* gas-phase dissociation SiH(OEt)2 → Si(OEt)2 + H: CCSD(T)//ωB97X-D3(BJ) (remark: not checked against measurements) bond dissociation energy at 0 K 1.69 eV
* gas-phase dissociation InCl(NMe3) → In(NMe3) + Cl: CCSD(T)//ωB97X-D3(BJ) (remark: not checked against measurements) bond dissociation energy at 0 K 4.59 eV
* gas-phase dissociation GaCl3(PMe3) → GaCl3 + PMe3: ωB97M-V//ωB97X-D3(BJ) (remark: not checked against measurements) bond dissociation energy at 0 K 1.51 eV
* gas-phase dissociation Zn(Me-amd) → Zn + Me-amd, Me-amd: N,N'-dimethylacetamidinato: B2GP-PLYP-D3(BJ)//ωB97X-D3(BJ) (remark: not checked against measurements) bond dissociation energy at 0 K 1.31 eV
* gas-phase dissociation SiH3(OiPr) → SiH3 + OiPr: B2GP-PLYP-D3(BJ)//ωB97X-D3(BJ) (remark: not checked against measurements) bond dissociation energy at 0 K 4.77 eV
* the gas-phase dissociation ZrOCl → ZrO + Cl: CCSD(T)//ωB97X-D3(BJ) (remark: not checked against measurements; some of this molecule's thresholds have a large triples correction; a ground state's spin is unsure) bond dissociation energy at 0 K 4.73 eV
* reaction HfO(g) → Hf(g) + O(g): PBE0-D3(BJ)//ωB97X-D3(BJ) (remark: not checked against measurements; includes a large, rough spin-orbit shift; an atom's spin-orbit lowering may be too small) bond dissociation energy at 0 K 8.16 eV
* gas-phase dissociation SnMe3(NCO) → SnMe2(NCO) + CH3: B2GP-PLYP-D3(BJ)//ωB97X-D3(BJ) (remark: not checked against measurements) bond dissociation energy at 0 K 2.89 eV
* reaction HSCH$_{2}$CH$_{2}$SH(g) → HSCHCH$_{2}$SH(g) + H(g), parent molecule: 1,2-ethanedithiol: r2SCAN-D4//ωB97X-D3(BJ) (remark: not checked against measurements) bond dissociation energy at 0 K 3.68 eV
* bond scission in a free SnH(CF$_{3}$) molecule to form SnH and CF$_{3}$: PBE0-D3(BJ)//ωB97X-D3(BJ) (remark: not checked against measurements) bond dissociation energy at 0 K 2.22 eV
* reaction GeFI(g) → GeF(g) + I(g): ωB97M-V//ωB97X-D3(BJ) (remark: not checked against measurements) bond dissociation energy at 0 K 2.77 eV
* bond scission in a free HfCl$_{3}$(NCO) molecule to form HfCl$_{3}$ and NCO: r2SCAN-D4//ωB97X-D3(BJ) (remark: not checked against measurements) bond dissociation energy at 0 K 5.37 eV
* the gas-phase dissociation C2F5I → CF3CFI + F, parent molecule: pentafluoroiodoethane: CCSD(T)//ωB97X-D3(BJ) (remark: not checked against measurements) bond dissociation energy at 0 K 4.86 eV
* reaction AsBr$_{2}$(g) → AsBr(g) + Br(g): B2GP-PLYP-D3(BJ)//ωB97X-D3(BJ) (remark: not checked against measurements) bond dissociation energy at 0 K 2.57 eV
* reaction RuO$_{2}$(OH)(g) → RuO(OH)(g) + O(g): PBE0-D3(BJ)//ωB97X-D3(BJ) (remark: not checked against measurements; a ground state's spin is unsure) bond dissociation energy at 0 K 4.67 eV
* gas-phase dissociation BH(OEt) → B(OEt) + H: CCSD(T)//ωB97X-D3(BJ) (remark: not checked against measurements) bond dissociation energy at 0 K 2.30 eV
* the gas-phase dissociation RhH(PF3)2 → RhH(PF3) + PF3: B2GP-PLYP-D3(BJ)//ωB97X-D3(BJ) (remark: not checked against measurements) bond dissociation energy at 0 K 1.62 eV
* reaction NH$_{2}$Br(g) → NHBr(g) + H(g): CCSD(T)//ωB97X-D3(BJ) (remark: not checked against measurements) bond dissociation energy at 0 K 3.95 eV
* reaction IrF(g) → Ir(g) + F(g): CCSD(T)//ωB97X-D3(BJ) (remark: not checked against measurements; includes a large, rough spin-orbit shift) bond dissociation energy at 0 K 4.02 eV
* gas-phase dissociation InMeEt → InEt + CH3: r2SCAN-D4//ωB97X-D3(BJ) (remark: not checked against measurements) bond dissociation energy at 0 K 1.14 eV
* gas-phase dissociation BF3(thf) → BF2(thf) + F, thf: tetrahydrofuran: PBE0-D3(BJ)//ωB97X-D3(BJ) (remark: not checked against measurements) bond dissociation energy at 0 K 7.22 eV
* reaction SiF$_{2}$ClBr(g) → SiFClBr(g) + F(g): B2GP-PLYP-D3(BJ)//ωB97X-D3(BJ) (remark: not checked against measurements) bond dissociation energy at 0 K 6.61 eV
* gas-phase dissociation InMe(OH) → InMe + OH: CCSD(T)//ωB97X-D3(BJ) (remark: not checked against measurements) bond dissociation energy at 0 K 2.43 eV
* the gas-phase dissociation SiFCl2 → SiCl2 + F: PBE0-D3(BJ)//ωB97X-D3(BJ) (remark: not checked against measurements) bond dissociation energy at 0 K 4.63 eV
* reaction InF(NH$_{2}$)$_{2}$(g) → In(NH$_{2}$)$_{2}$(g) + F(g): r2SCAN-D4//ωB97X-D3(BJ) (remark: not checked against measurements) bond dissociation energy at 0 K 4.78 eV
* gas-phase dissociation SiMe(OSiH3) → Si(OSiH3) + CH3: ωB97M-V//ωB97X-D3(BJ) (remark: not checked against measurements) bond dissociation energy at 0 K 3.23 eV
* bond scission in a free SnCl$_{2}$(OH)$_{2}$ molecule to form SnCl$_{2}$(OH) and OH: CCSD(T)//ωB97X-D3(BJ) (remark: not checked against measurements) bond dissociation energy at 0 K 3.78 eV
* the gas-phase dissociation InMe(OtBu) → InMe + OtBu: ωB97M-V//ωB97X-D3(BJ) (remark: not checked against measurements) bond dissociation energy at 0 K 1.93 eV
* gas-phase dissociation Ta(NEtMe)2 → Ta(NEtMe) + NEtMe: PBE0-D3(BJ)//ωB97X-D3(BJ) (remark: not checked against measurements) bond dissociation energy at 0 K 3.89 eV
* gas-phase dissociation AlH(OtBu) → AlH + OtBu: ωB97M-V//ωB97X-D3(BJ) (remark: not checked against measurements) bond dissociation energy at 0 K 3.33 eV
* the gas-phase dissociation PMe → P + CH3: ωB97M-V//ωB97X-D3(BJ) (remark: not checked against measurements) bond dissociation energy at 0 K 2.79 eV
* gas-phase dissociation SnH2(thf) → SnH2 + THF, thf: tetrahydrofuran: CCSD(T)//ωB97X-D3(BJ) (remark: not checked against measurements) bond dissociation energy at 0 K 0.74 eV